Simulation summary

amorphous indium gallium zinc oxide with an atomic ratio of In:Ga:Zn = 1:1:4, O atom (neighbours Zn at 1.96 Å (which has 4 O), Zn at 1.97 Å (4 O), Zn at 2.01 Å (4 O), In at 2.22 Å (6 O)), defect-free, melt-quenched sample 1, broadened by 1 eV, energy scale aligned to the experimental peak of ZnO by r2SCAN with a full core hole (remark: such values missed their lab check; a learned potential made the glass) => onset of the O K-edge absorption (where the cross-section reaches 0.25 Mb) 531.72 eV, centroid of the O K-edge absorption (over 528 to 548 eV) 538.67 eV, peak energy of the O K-edge absorption (1st of 4 peaks) 533.1 eV, peak energy of the O K-edge absorption (2nd of 4 peaks) 536.1 eV, peak energy of the O K-edge absorption (3rd of 4 peaks) 539.4 eV, peak energy of the O K-edge absorption (4th of 4 peaks) 546.8 eV
an antiparallel bilayer of WS2 on MoS2 in AbA AcA stacking, sites lettered from the bottom, anions in capitals, strained to a common lattice by optB86b-vdW (remark: not checked against measurements) => electrostatic potential step (vacuum above minus below) 16.1 mV
bromellite (BeO), fluorine interstitial defect by DFT-HSE06 (remark: a lower state may be missing; the host's gap may be too narrow; this method missed its lab check) => transition level above valence band (+1/-1) 3.30 eV, transition level below conduction band (+1/-1) 6.26 eV
wurtzite AlN (P63mc), Gd on Al's site, neutral by DFT-PBEsol => distance from Gd to N (the 3 nearest N) 2.16 Å, stretching force constant between Gd and N (the 3 nearest N) 12.7 eV/Å², distance from Gd to N (the 4th nearest N) 2.22 Å, stretching force constant between Gd and N (the 4th nearest N) 9.5 eV/Å²
bare C54-phase TiSi2(001), reaction Si(nPr)(OMe)3 → Si(nPr)(OMe)2* + OMe* (Si(nPr)(OMe)3 = trimethoxy(propyl)silane), in-plane cell area 1.57 nm² by rev-vdW-DF2//r2SCAN+rVV10 (remark: not checked against measurements; other bonds change too; the slab has a lower form) => reaction energy (from the separated reactants to the adsorbed products) -2.15 eV
zinc-blende GaP (#216), copper dopant on a gallium site, lowest-energy configuration for each charge state by DFT-r2SCAN (remark: not checked against measurements) => transition level above valence band (-1/-2) 0.64 eV, pressure coefficient of the transition level's height above the valence band (-1/-2) 1 meV/GPa, pressure coefficient of the transition level's depth below the conduction band (-1/-2) -20 meV/GPa
D022 Al3Hf (I4/mmm), D022 structure by LAK (remark: not checked against measurements) => ballistic conductance per area (across the (001) plane) 0.474 ×10¹⁵ S/m², ballistic conductance per area (across the (100) plane) 0.521 ×10¹⁵ S/m², ballistic conductance per area (across the (110) plane) 0.467 ×10¹⁵ S/m², ballistic conductance per area (across the (101) plane) 0.516 ×10¹⁵ S/m², ballistic conductance per area (across the (111) plane) 0.476 ×10¹⁵ S/m², ballistic conductance per area (mean over all planes) 0.495 ×10¹⁵ S/m²
heterophase boundary joining fcc Rh(111) to C40-structured TaSi2(0001), layers bottom-up, 3:1 surface cells, max. strain 1.3%, close-packed directions parallel by DFT-r2SCAN (remark: this method missed its lab check; an idealized interface; it has moments that may be an artifact) => work of adhesion (between the lower Rh and the upper TaSi2) 5.32 J/m²
cyclo[CH2CH2CH2CHCH]* on Ni(111) by optB88-vdW//rev-vdW-DF2 (remark: the same calculation in rev-vdW-DF2 missed its lab check on binding energies) => harmonic free energy of adsorption at 10 Pa (200 °C) 0.18 eV, harmonic free energy of adsorption at 10 Pa (300 °C) 0.45 eV, harmonic free energy of adsorption at 10 Pa (400 °C) 0.72 eV
low-density non-crystalline InGaZnO4 (mass density 4.75 g/cm³), O atom (bonded to 2 Ga and 1 Zn at 1.83 to 2.04 Å), melt-quench model no. 4, without defects by r2SCAN with semicore states (remark: such values missed their lab check; a learned potential made the glass) => quadrupole coupling C_Q of ¹⁷O -4.68 MHz
wurtzite Al0.75Sc0.25N with Si on 18.8% of the cation sites and compensating vacancies on 6.25% of the cation sites, stress-free, one quasi-random Al24Sc12Si9N48 cell, single domain by DFT-r2SCAN (remark: not checked against measurements) => piezoelectric constant e33 2.67 C/m², piezoelectric constant e31 -0.68 C/m², piezoelectric constant e15 -0.18 C/m², piezoelectric constant e31,f of a clamped film -2.11 C/m²
zinc-blende SiGe (#216), copper dopant on a silicon site, an ordered alloy, charge -2, spin 1/2, about Cs symmetry, nucleus: Ge with 1 Cu at 2.32 Å and 3 Si at 2.37 to 2.42 Å, 3.72 Å from the atom with the most spin, mean of 2 alike by r2SCAN on HSE06 geometries => net spin on the atom (in its Voronoi cell) 0.057 electrons
Cu2O (Pn-3m), Pt on Cu's site by DFT-r2SCAN (remark: the spin is unsure) => unpaired electrons (charge +1) 0.0, unpaired electrons (charge 0) 1, unpaired electrons (charge -1) 0.0, local moment on the Pt atom (charge 0, in its PAW sphere) 0.23 μB
β-NiAs2, r2SCAN-optimized geometry with lattice parameters c < a < b by LAK + Boltzmann transport with a constant mean free path (remark: the same calculation in r2SCAN missed its lab check; the mean Hall coefficient's sign depends on the scattering that is assumed) => ordinary weak-field Hall coefficient at 295 K (negative if electron-like) (field along a) -1.30 ×10⁻¹⁰ m³/C, ordinary weak-field Hall coefficient at 295 K (negative if electron-like) (field along b) -0.746 ×10⁻¹⁰ m³/C, ordinary weak-field Hall coefficient at 295 K (negative if electron-like) (field along c) -7.88 ×10⁻¹⁰ m³/C, ordinary weak-field Hall coefficient at 295 K (negative if electron-like) (averaged over directions) -3.31 ×10⁻¹⁰ m³/C
aqueous-phase Si–Si bond scission by water (aided by NH3) in the Si(SiH3)2(OH)-SiH3 cluster model of Si, microsolvated by 3 extra waters, 1 mol/L etchant, associative route by ωB97M-V/C-PCM//B3LYP-D4 (remark: this method missed its lab check; the change with temperature is unreliable; rough, as its top isn't a saddle) => log10 of the Eyring rate per bond in s⁻¹ (80 °C, 1 mol/L of etchant) 0.2
dissociative attachment process e + SnBrI3 → I⁻ + SnBrI2 in the gas phase by ωB97M-V//ωB97X-D3(BJ) (remark: not checked against measurements) => thermochemical threshold energy at 0 K -0.70 eV
extra Si atom adsorbed on the terminating Si layer of CuAl2-type Ta2Si(211), terminating atoms displaced, lowest energy found at the periodicity of the truncated bulk by r2SCAN + transition-state theory with r2SCAN vibrations (remark: this method missed its lab check on pure metals' adatoms; a lower path may exist; this form of the face wouldn't be stable in equilibrium) => log10 of the defect's own diffusion coefficient in cm²/s at 300 °C (across [-111]) -17.3
GaI2 + H⁺ + 2e⁻ channel in the electron ionization of gas-phase GaHI2 by ωB97M-V//ωB97X-D3(BJ) (remark: not checked against measurements) => thermochemical threshold energy at 0 K 16.49 eV
anatase TiO2 (#141), complex formed by an aluminum dopant on a titanium site and an oxygen vacancy, lowest-energy configuration for each charge state by DFT-HSE06 (remark: the supercell may bias an open shell's anisotropy; not checked against measurements) => transition level above the valence band top at -1% strain under uniaxial stress along [100] in the most favourable orientation (+2/+1) 0.612 eV
strontium-doped Hf0.5Zr0.5O2, monoclinic P21/c polymorph, 3.12% cation-site substitution, 1.56% of O sites vacant as compensation, +3% biaxial strain relative to the polar phase's (111) plane, lowest-energy orientation for this phase, one Zr16Hf15SrO63 SQS cell by DFT-r2SCAN (remark: not checked against measurements) => mean static permittivity (at fixed strain) 20.4, static permittivity normal to the film (at fixed strain, with its long axis at about 55° to the film's normal, its twofold axis at about 55° to the film's normal and the normal within its obtuse angle) 20.9, mean optical permittivity 4.76, lowest principal static permittivity (at fixed strain) 16.7, middle principal static permittivity (at fixed strain) 21.4, highest principal static permittivity (at fixed strain) 23.1
AlMe3 adsorbed on amorphous SiO2 with 4.1 Si-CH3 per nm², coverage 0.69 per nm², reacted: split into AlC2H6 (on O) and CH3 (on Si), 1 Al-C bond opened by rev-vdW-DF2//r2SCAN+rVV10 (remark: not checked against measurements; one small patch, and a learned potential made the glass; counts from the monomer, though the vapour can be largely dimers; other products may be lower) => reactive adsorption energy from the gas (negative if exothermic) -1.98 eV
C interstitial at the Σ5 (310)[001] symmetric tilt grain boundary in CsCl-type NiAl, 0.78 nm² per solute atom by DFT-PBEsol (remark: not checked against measurements) => segregation energy from an interstitial site in bulk NiAl (negative if bound) (most stable site) -1.96 eV
amorphous In-Ga-Zn oxide (In:Ga:Zn = 1:3:2), O atom (bonded to 1 In and 2 Ga; 2.75 Å from the defect) at an O vacancy (charge +2; the missing O was bonded to 1 In and 3 Ga; nearest metals Ga at 2.2 Å, In at 2.3 Å, Ga at 2.5 Å, Ga at 2.6 Å and Ga at 3.0 Å) by DFT-r2SCAN (remark: not checked against measurements; a learned potential made the glass; without the cell's charged background, about 0.2 eV higher per unit of positive charge; with the core hole its sign may differ) => initial-state O 1s binding-energy shift (relative to its element's mean in the defect-free film) -0.30 eV, initial-state O 1s binding-energy shift (relative to the same atom without the defect) -0.22 eV
amorphous Al2O3 with 7.2 OH per nm², reaction Mo(CO)6 → Mo(CO)5* + CO at a full inhibitor layer of iodoethane (bound by EtI + H* → C2H5* + HI; 4.5 per nm²), less one molecule per cell,, 1.11 nm² cell by ωB97M-V//r2SCAN+rVV10 (remark: not checked against measurements; one patch of a glass that a learned potential made; the slab has a lower form) => reaction energy (from the separated reactants to the adsorbed products) 0.33 eV
gaseous Rh(OH), name: hydroxorhodium by r2SCAN-D4//ωB97X-D3(BJ) (remark: not checked against measurements; a ground state's spin is unsure; not a one-electron transition, so may not be a spectrum's first strong band) => anion vertical detachment energy 1.20 eV
hydroxylated m-HfO2(-111) with terminal and bridging OH coverages of 2.3 and 2.3 nm⁻², N atom (in C6H15HfN2; bonded to 2 C and Hf, and to Hf of the surface; N-C 1.46 to 1.49 Å, N-Hf 2.15 Å, N-surface Hf 2.27 Å) of the adsorbed product of the step O-Hf(NEtMe)3* → O-Hf(NEtMe)(NMeCHMe)* + HNEtMe (earlier: Hf(NEtMe)4 binds at O-H and loses NEtMe as HNEtMe), at a coverage of 0.76/nm² by PBEsol ΔSCF on r2SCAN+rVV10 geometries (remark: its lab check passed, but had no case like this; the product may have lower forms) => core-level N 1s binding energy (from the vacuum level of the adsorbate-free surface, calibrated to one measured line) 402.90 eV
CH4 + holey h-BN system (one molecule on a free-standing single layer, six atoms of one ring removed, 6 rim atoms bearing one H apiece) by transition-state theory on r2SCAN+rVV10 (remark: not checked against measurements; rough, by a factor of ten or more; no tunnelling) => log10 of the rate of crossing the barrier through the sheet in s⁻¹ (per opening, from the gas at 1 bar, 25 °C) -29.6, log10 of the prefactor for crossing the barrier through the sheet in s⁻¹ (per opening, from the gas at 1 bar, 25 °C) 3.2, log10 of the rate of crossing the barrier through the sheet in s⁻¹ (per opening, from the gas at 1 bar, 400 °C) -10.3, log10 of the prefactor for crossing the barrier through the sheet in s⁻¹ (per opening, from the gas at 1 bar, 400 °C) 4.3
gas-phase dissociative ionization e⁻ + AlMe2(O2CH) → AlMe(O2CH)⁺ + CH3 + 2 e⁻ by CCSD(T)//ωB97X-D3(BJ) (remark: not checked against measurements) => thermochemical threshold energy at 0 K 10.02 eV
bare Ru(0001) versus methylated amorphous SiO2 (a model of SiOCH), with 2.8 Si-CH3 and 1.4 OH per nm², initial uptake of bis(ethylcyclopentadienyl)ruthenium after the inhibitor diethyl sulfide (100 Pa; a layer with a one-molecule gap in each cell wherever it stays), precursor at 10 Pa by transition-state theory on rev-vdW-DF2//r2SCAN+rVV10 (no better than guessing on published processes) (remark: this method missed its lab check on sticking probabilities; first steps on ideal surfaces, not a film's selectivity; one patch of a glass that a learned potential made; the limits are for a further step that takes 1 s or no time; the slab may have a lower form; this approach missed its lab check on selectivity; uptake on Ru(0001) is rough; uptake on SiOCH may be too high) => lower limit of log10 of the uptake rate on Ru(0001) over that on SiOCH (150 °C) 17.6, upper limit of log10 of the uptake rate on Ru(0001) over that on SiOCH (150 °C) 20.6
the gas-phase dissociative ionization e⁻ + WCp(CO) → W(CO) + Cp⁺ + 2 e⁻ by ωB97M-V//ωB97X-D3(BJ) (remark: not checked against measurements; a ground state's spin is unsure) => thermochemical threshold energy at 0 K 13.04 eV
CHCHCHC adsorbed on Si-terminated Mo3Si(110) by RPBE//rev-vdW-DF2 (remark: the same calculation in rev-vdW-DF2 missed its lab check) => formation energy (against CH4(g) and H2(g)) 5.71 eV
initially bare Ru(0001), after adsorbing 1.3 H per nm², 0.76 nm² cell by rev-vdW-DF2//r2SCAN+rVV10 (remark: r2SCAN+rVV10 missed its lab check on level shifts) => work function 5.25 eV, change in work function from the unmodified surface 0.02 eV